Calculated properties

HSE06 gives La₂Te₄Y (space group No. 74) a theoretical Eg (with SOC) of 0.00 eV.

r2SCAN+rVV10 gives FrGdTe₄ (space group No. 125) an electron effective mass of 0.75 m_0.

r2SCAN+rVV10 gives As₂K₆Pd (space group No. 166) a volume per atom of 31.4 Å³/atom.

r²SCAN predicts that Ba6PtAu5 (space group Cmmm) has a ρλ figure of merit along the worst transport axis of 15.9 ×10⁻¹⁶ Ω m².

r²SCAN gives hexagonal Mn₅Si₃ (space group No. 193) an enthalpy of formation of -0.38 eV/atom. When it is measured, the formation enthalpy is -230.1 kJ/mol.

r2SCAN+rVV10 gives Br₃FU (space group No. 12) a magnetic moment on the uranium atom of 1.57 μB and a magnetic moment on the fluorine atom of -0.04 μB.

r²SCAN gives AlLaMgPd₂ (space group No. 129) a ρλ figure of merit along the worst transport axis of 19.3 ×10⁻¹⁶ Ω m².

r2SCAN+rVV10 predicts that CeCs₂S₆Sm₂ (space group No. 12) has a splitting of the top two valence bands of 0.00 eV.

r²SCAN predicts that ordered MgIn₀.₅Ga₄.₅ (space group No. 123) has a plasma energy of 8.65 eV, a Fermi velocity vF (rms) of 12.3 ×10⁵ m/s, a ρ0 × λ of 8.58 ×10⁻¹⁶ Ω m², a minimum plasma frequency of 7.99 eV, a largest intraband plasma frequency of 8.97 eV and a product of resistivity and electron mean free path along the most favourable axis of 7.97 ×10⁻¹⁶ Ω m².

r²SCAN predicts that YAuGe (space group P-62m) has a 450 nm reflectance of 54 %, a 550 nm reflectance of 48 %, a 633 nm reflectance of 50 % and a 650 nm reflectance of 50 %.

r²SCAN predicts that Al₃NiTa₂ (space group No. 166) has a ⟨V_Bader⟩(Ta) of 18.0 Å^3, a ⟨V_Bader⟩(Ni) of 24.1 Å^3 and a ⟨V_Bader⟩(Al) of 9.2 Å^3.

r²SCAN gives Pd₉Sc₂Y (space group No. 123) an occupation n_4d per Y atom of 2.0, a band center ε_4d − EF of occupied Y states of -2.80 eV, an occupation n_3d per Sc atom of 1.7, a band center ε_3d − EF of occupied Sc states of -2.57 eV, an occupation n_4d per Pd atom of 9.3 and a band center ε_4d − EF of occupied Pd states of -2.65 eV.